1. Ba3YMg4 in P4/mmm: r²SCAN (remark: the magnetic order is undecided) total magnetic moment per atom 0.02 μ_B/atom
2. TiPt6Ga in P4/mmm, no. 123: BEEF-vdW total magnetic moment per atom 0.00 μ_B/atom
3. Sc18Mo2TeO36 in P-3, no. 147: r²SCANh total magnetic moment per atom 0.00 μ_B/atom
4. MgBe2P2 in P-3m1, no. 164: HSE total magnetic moment per atom 0.00 μ_B/atom
5. CdAsP in I2_12_12_1, no. 24: HSEsol total magnetic moment per atom 0.00 μ_B/atom
6. Gd2AsO5 in P4/n, no. 85: r²SCAN (remark: the magnetic order is undecided) total magnetic moment per atom 0.00 μ_B/atom
7. KAg3Ta12O32 in P222, no. 16: HSE total magnetic moment per atom 0.00 μ_B/atom
8. AgCuSe4 in P2_1/m, no. 11: rev-vdW-DF2 total magnetic moment per atom 0.00 μ_B/atom
9. Sc5Au2Sb in I4/mcm, no. 140: r²SCAN total magnetic moment per atom 0.00 μ_B/atom
10. Mg16W7MoO40 in Fmm2: r²SCANh total magnetic moment per atom 0.00 μ_B/atom
11. Hf3Ta2Ge3 in P6_3/mcm, no. 193: GGA-PBEsol total magnetic moment per atom 0.00 μ_B/atom
12. ZrNiSi2 in Pbam, no. 55: r²SCAN total magnetic moment per atom 0.00 μ_B/atom
13. SrMg4Ag in Cmcm, no. 63: r²SCAN total magnetic moment per atom 0.00 μ_B/atom
14. Sr14Nb6O29 in P1, no. 1: HSE total magnetic moment per atom 0.00 μ_B/atom
15. Ta24W7Ge in Fm-3m, no. 225: r²SCAN total magnetic moment per atom 0.00 μ_B/atom
16. Ba3Te4O11 in P-1: r²SCAN+rVV10 total magnetic moment per atom 0.00 μ_B/atom
17. Eu2MgGa3 in Cm, no. 8: r²SCAN total magnetic moment per atom 0.00 μ_B/atom
18. SmFe2B6 in Immm, no. 71: r²SCAN (remark: 4f moments left out) total magnetic moment per atom 0.00 μ_B/atom
19. Ca7V3N9 in P2_1, no. 4: r²SCAN total magnetic moment per atom 0.00 μ_B/atom
20. Ni3S8 in R-3: r²SCAN+rVV10 total magnetic moment per atom 0.09 μ_B/atom
21. Ga27As25N2 in P1, no. 1: r²SCAN total magnetic moment per atom 0.00 μ_B/atom
22. TmMn2O5 in Pbam, no. 55: r²SCAN+U (remark: 4f moments left out) total magnetic moment per atom 0.00 μ_B/atom
23. FeGa2Al6 in P4/nbm, no. 125: r²SCAN total magnetic moment per atom 0.00 μ_B/atom
24. CdI2-type vanadium diiodide: r²SCAN+rVV10 total magnetic moment per atom 0.00 μ_B/atom
25. Hf4GaSi in P4/mcc, no. 124: r²SCAN total magnetic moment per atom 0.00 μ_B/atom
26. Sr2FeAl3O8 in P2_1, no. 4: r²SCAN+U (remark: the magnetic order is undecided) total magnetic moment per atom 0.00 μ_B/atom
27. PrAu2Si2 in I4/mmm, no. 139: r²SCAN (remark: 4f moments left out) total magnetic moment per atom 0.00 μ_B/atom
28. Y2Te5 in Cmcm: HSE total magnetic moment per atom 0.00 μ_B/atom
29. ScTi2Ir2 in I4/mmm, no. 139: r²SCAN total magnetic moment per atom 0.00 μ_B/atom
30. SrMn2F6 in P-31m: r²SCAN+U (remark: the magnetic order is undecided) total magnetic moment per atom 1.11 μ_B/atom
31. Y7ZrSi8O28 in P1, no. 1: r²SCAN (remark: the magnetic order is undecided) total magnetic moment per atom 0.02 μ_B/atom
32. ordered Ag2Sn0.125Ge0.875O3 in P1, no. 1: HSE total magnetic moment per atom 0.00 μ_B/atom